First-principles data

amorphous InGaZnO4, Ga atom (bonded to 4 O; 3.05 Å from the defect) at an O vacancy holding one H (charge -1; as H on metal; the missing O was bonded to 3 In and 1 Ga; nearest metals Ga at 2.0 Å, Ga at 2.2 Å, In at 2.3 Å, In at 2.3 Å and In at 2.9 Å)
functional: r2SCAN
remark: not checked against measurements; a learned potential made the glass; metals trap two of the electrons, and in HSE06 such forms are almost never as stable as charge +1; includes a lasting rearrangement of the glass; without the cell's charged background, about 0.2 eV higher per unit of positive charge; with the core hole its sign may differ
initial-state Ga 1s binding-energy shift (relative to its element's mean in the defect-free film): -0.17 eV
initial-state Ga 1s binding-energy shift (relative to the same atom without the defect): -0.25 eV

gaseous MnH(CO)5⁻, doublet, anion of: pentacarbonylhydridomanganese
functional: ωB97X-D3(BJ)
zero-point energy: 1.315 eV

OH-terminated α-cristobalite SiO2(101) bearing 4.9 single Si–OH groups per square nanometer, Cl atom (in Cl3HOTa; bonded to Ta; Cl-Ta 2.26 Å) of the adsorbed product of the step O-TaCl4* + H2O → O-TaCl3(OH)* + HCl (earlier: TaCl5 binds at O-H and loses Cl as HCl), surface coverage 0.61 nm⁻²
functional: PBEsol ΔSCF on r2SCAN+rVV10 geometries
remark: its lab check passed, but had no case like this; the product may have lower forms
core-level Cl 2p3/2 binding energy (from the vacuum level of the adsorbate-free surface, calibrated to one measured line): 205.46 eV

monolayer ZrSe2 on a polar monolayer of α-In2Se3-type In2S3, 1×1 on 1×1 cells, the polar layer strained to fit, the polar layer's dipole towards ZrSe2, which lies on its fourfold side
functional: rev-vdW-DF2
remark: not checked against measurements
valence band offset (ZrSe2's edge minus the polar layer's): -0.211 eV
valence band edge of ZrSe2 relative to the vacuum below the polar layer: -7.217 eV
conduction band edge of ZrSe2 relative to the vacuum below the polar layer: -6.815 eV

ordered Hf0.5Zr0.5O2 [Pc, monoclinic], carbon substituting for oxygen (C_O), orthorhombic (polar), (001) planes occupied alternately by Hf and Zr, defect charge +2, O site with CN = 4, C1 local symmetry
functional: RPBE at r2SCAN's lattice
mean distance from C to 2 O neighbours (for the defect's C): 1.490 Å

Cl-terminated Si(100)-(2×1) (one Cl per dimer atom), surface Si atom (bonded to Cl and 2 Si, and to O of the adsorbate; 1.9 Å below the adsorbate-free surface's top heavy atom) beside reacted CF3COOH (inserted into a surface Si-Si bond), surface coverage 0.85 nm⁻²
functional: r2SCAN+rVV10
remark: other products may be lower
bond length Si-Cl: 2.05 Å
shortest bond length Si-Si: 2.33 Å
longest bond length Si-Si: 2.35 Å
bond length Si-O (to the adsorbate): 1.66 Å

Mo [Im-3m, cubic], Si randomly substituted for Mo, 6.0 defects per 100 lattice sites, static lattice, directionally averaged
functional: LDA + Kubo-Greenwood on PBEsol geometries
remark: not checked against measurements
residual resistivity: 41.0 μΩ cm
residual resistivity per defect concentration: 6.8 μΩ cm per % of sites

Al2Y [Fd-3m], Cl on Y's site
functional: PBEsol
remark: not checked against measurements
formation energy relative to that of Cl's most stable site (extreme Al-rich limit, where a native defect costs no energy): 0.00 eV
formation energy relative to that of Cl's most stable site (extreme Y-rich limit, where a native defect costs no energy): 1.77 eV
formation energy relative to that of Cl's most stable site (chemical potentials midway between their two extremes): 0.00 eV

hydroxylated bixbyite In2O3(111), with 3.4 bridging OH per nm², C atom (in C3H9Si; bonded to 3 H and Si; one of 3 alike) of the adsorbed product of the step O-H* + SiMe3(NMe2) → O-SiMe3* + HNMe2, coverage 0.56 per nm²
functional: PBEsol ΔSCF on r2SCAN+rVV10 geometries
remark: its lab check passed, but had no case like this; the product may have lower forms
core-level C 1s binding energy (from the vacuum level of the adsorbate-free surface, calibrated to one measured line): 288.48 eV

clean (111) surface of rhodium, O atom (bonded to H and C, and to Rh of the surface; donating an H bond to O) of intact adsorbed hexafluoroacetylacetone (enol), surface coverage 1.01 nm⁻²
functional: r2SCAN ΔSCF on r2SCAN+rVV10 geometries
remark: its lab check passed, but had no case like this
core-level O 1s binding energy (from the Fermi level, calibrated to one measured line): 532.31 eV

pseudomorphic Fe overlayer on Rh(110)
functional: rev-vdW-DF2
remark: the same calculation in r2SCAN+rVV10 missed its lab check on wetting
energy per atom to add monolayer 1 from the unstrained bulk metal (negative if it wets): -0.20 eV
energy per atom to add monolayer 2 from the unstrained bulk metal: 0.34 eV
energy per atom to add monolayer 3 from the unstrained bulk metal: 0.00 eV
change in surface energy from the first monolayer, against the bulk metal: -0.32 J/m²
binding energy per atom of the first monolayer against free atoms (positive if bound): 5.24 eV
energy per atom to bury the first monolayer under the substrate's top layer: 0.11 eV

B-doped wurtzite Al0.67Sc0.33N with B on 16.7% of cation sites, (0001) epitaxial film, +3% biaxial strain, alloy modeled by one Al24Sc16B8N48 SQS
functional: r2SCAN+rVV10
mean Born effective charge of N (perpendicular to c): -2.78 e
mean Born effective charge of N (along c): -2.99 e

wurtzite Zn0.67Mg0.33O with Sr on 8.33% of the cation sites, stress-free, one quasi-random Zn28Mg16Sr4O48 cell, uniform polarization reversal through the layered hexagonal structure
functional: HSE06 on r2SCAN+rVV10 geometries
remark: not checked against measurements
switching barrier: 85.0 meV per formula unit

the gas-phase dissociation Si(OH)(OtBu)2 → Si(OtBu)2 + OH
functional: ωB97M-V//ωB97X-D3(BJ)
remark: not checked against measurements
bond dissociation energy at 0 K: 3.28 eV

(111) face of bare copper, ordered monolayer of the thiol C11H24S (R-SH → RS* + ½ H2, R = undecyl), Γ = 5.21 molecules nm⁻², 2/cell
functional: BEEF-vdW on rev-vdW-DF2 geometries
remark: not checked against measurements; without the metal adatoms that real thiolates bind
reaction energy per molecule (from the uncoated surface and the gas, negative if favourable): -1.23 eV

reaction Ru(C2H5)Cp(CO)2* + H* → RuCp(CO)2* + C2H6* on Ru(10-15)
functional: rev-vdW-DF2
remark: a much lower path may exist
Ru-C distance in the transition state (breaking bond): 2.25 Å
C-H distance in the transition state (forming bond): 1.76 Å
magnitude of the transition state's imaginary frequency (rigid slab): 264 cm-1
net Bader charge on the adsorbate in the transition state: -0.64 e
zero-point correction to the forward barrier: 0.14 eV

polar orthorhombic (Pca21) HfO2, (011) thin film under -1% biaxial strain
functional: PBEsol
remark: not checked against measurements
calculated band gap: 4.39 eV

amorphous In-Ga-Zn-O (In:Ga:Zn = 3:1:1), O atom (bonded to 2 In and 1 Ga; 3.55 Å from the defect) at interstitial H (charge -1; as H on metal; nearest metals In at 1.8 Å, In at 2.2 Å, Ga at 2.9 Å, In at 3.0 Å and Zn at 3.7 Å)
functional: r2SCAN
remark: such values missed their lab check; a learned potential made the glass; usually not the lowest form at this charge; includes a lasting rearrangement of the glass
quadrupole coupling C_Q of ¹⁷O: 4.50 MHz
field-gradient asymmetry η: 0.67

bare RuAl(110), surface Ru atom (bonded to 6 Al and 4 Ru, and to C of the adsorbate; 0.1 Å above the adsorbate-free surface's top heavy atom; one of 2 alike) beside intact adsorbed CH3, coverage 1.00 per nm²
functional: r2SCAN+rVV10
shortest bond length Ru-Al: 2.57 Å
longest bond length Ru-Al: 2.64 Å
shortest bond length Ru-Ru: 2.95 Å
longest bond length Ru-Ru: 3.03 Å
bond length Ru-C (to the adsorbate): 2.28 Å

bare NiAl(110), reaction Hf(NMe2)4 → C8H23HfN4* + H* (by C-H scission; Hf(NMe2)4 = tetrakis(dimethylamido)hafnium) at a full inhibitor layer of aniline (bound by aniline → C6H6N* + ½ H2; 4.3 per nm²), less one molecule per cell,, 0.92 nm² cell, gas at 10 Pa
functional: transition-state theory on optB88-vdW//r2SCAN+rVV10
remark: not checked against measurements; crowded by its periodic images; with estimated vibrations
Arrhenius activation energy of the reaction from the adsorbed state (250 °C): 1.39 eV
log10 of the rate constant of the reaction from the adsorbed state in s⁻¹ (250 °C): -4.8

surface reaction SiClOC(CH3)(CHC(CH3)(O))(ads) → SiOC(CH3)(CHC(CH3)(O))(ads) + Cl(ads) on IrSi(011) with Si termination (b < a < c setting)
functional: RPBE//rev-vdW-DF2
remark: not checked against measurements
reaction energy (each species adsorbed separately): 0.23 eV

the gas-phase dissociative electron attachment e⁻ + AlCl2(OH) → AlCl(OH)⁻ + Cl
functional: r2SCAN-D4//ωB97X-D3(BJ)
remark: not checked against measurements
thermochemical threshold energy at 0 K: 3.21 eV

single substitutional O impurity in the surface plane of Ir(100), optimized geometry has O off its nominal site
functional: r2SCAN+rVV10 on rescaled rev-vdW-DF2 geometries
remark: the same calculation in rev-vdW-DF2 missed its lab check on pure metals; the real surface reconstructs, unlike this one; metastable, as the impurity lies lower away from the site
substitution energy (O taken from gaseous H2O minus H2, Ir returned to solid Ir): 1.00 eV
segregation energy (from the like site 3.8 Å deep, negative if this site is favored): -3.41 eV

Nd-doped wurtzite AlN with Nd on 33.3% of cation sites, single-domain, fully relaxed Al32Nd16N48 supercell, one special quasi-random structure
functional: r2SCAN+rVV10
clamped-ion piezoelectric constant e33: -0.68 C/m²
internal-strain part of the piezoelectric constant e33: 2.15 C/m²
clamped-ion elastic constant C33: 350 GPa

otherwise H-covered Si(001)-2×1, reaction BH3(g) → BH2* + H* (dissociative adsorption; BH2 goes to the Ge atom and H to the Si atom) at the two atoms of one dimer (bare Si and bare Ge), 2.36 nm² cell
functional: HSE06-D3(BJ)//r2SCAN+rVV10
remark: not checked against measurements; other bonds change too
reaction energy (from the separated reactants to the product): -2.18 eV

SiF4 adsorbed on β-Si3N4(0001) with 6.0 F and 6.0 NH per nm², coverage 0.67 per nm², intact
functional: RPBE-D3//r2SCAN+rVV10
remark: not checked against measurements
adsorption energy (negative if bound): -0.27 eV

PBr⁻ formation by electron attachment to gas-phase POBr with loss of a neutral oxygen atom
functional: r2SCAN-D4//ωB97X-D3(BJ)
remark: not checked against measurements
thermochemical threshold energy at 0 K: 5.19 eV

bare tungsten(110), inhibitor layer of butyltrihydroxysilane (bound by Si(nBu)(OH)3 → SiC4H11O3* + ½ H2), 1.48 nm² surface unit cell
functional: RPBE//r2SCAN+rVV10
remark: r2SCAN+rVV10 missed its lab check on layers' densities and losses; its electronic state is in doubt
saturation coverage (until sites run out or further molecules gain over 1.6 eV less than the first): 4.7 molecules per nm²

amorphous In-Ga-Zn-O (In:Ga:Zn = 1:1:2), Zn atom (bonded to 5 O at 1.96 to 2.32 Å), undefected host, quenched structure no. 4
functional: r2SCAN with semicore states
remark: such values missed their lab check; a learned potential made the glass
quadrupole coupling C_Q of ⁶⁷Zn: -9.0 MHz

4H-SiC(0001), with one H on each top Si atom, etch step (*C)SiH3 + H(g) → *C• + SiH4(g) (H• breaking the last Si-C back bond, from the Si side; once the site has reacted with 2 H2), 0.98 nm² cell
functional: rev-vdW-DF2//r2SCAN+rVV10
remark: r2SCAN+rVV10 missed its lab check on barriers; a lower path may exist; may include the relief of strain in an etched pit; on the hexagonally stacked one of this polytype's two terraces; other bonds change too; semilocal DFT tends to lower or remove radicals' barriers
reverse barrier (from an intermediate): 2.27 eV

pristine (001) facet of C54-type TiSi2, N atom (in C4H10N; bonded to 2 C, and to Si and Ti of the surface) of reacted Ta(NtBu)(NEt2)3 (split into C12H29N3Ta (on Si and Ti) and C4H10N (on Si and Ti)), surface coverage 0.64 nm⁻²
functional: r2SCAN+rVV10
remark: the thin slab distorts; the surface is metastable, as it has a lower form; other products may be lower
bond length N-C: 1.48 Å
bond length N-Si (to the surface): 1.87 Å
bond length N-Ti (to the surface): 2.35 Å
height above the adsorbate-free surface's top heavy atom: 1.6 Å

Al2O3 (amorphous, 7.2 surface OH per nm²), surface O atom (bonded to 3 Al; accepting an H bond from O; 2.9 Å below the adsorbate-free surface's top heavy atom) beside reacted SiCl2 (turned into Cl2HOSi (with OH from the slab, on Al)), surface coverage 0.90 nm⁻²
functional: PBEsol ΔSCF on r2SCAN+rVV10 geometries
remark: its lab check passed, but had no case like this; one small patch, and a learned potential made the glass; the surface is metastable, as it has a lower form; other products may be lower
core-level O 1s binding energy (from the vacuum level of the adsorbate-free surface, calibrated to one measured line): 535.90 eV
core-level O 1s binding-energy shift (relative to the substrate's own line): -0.14 eV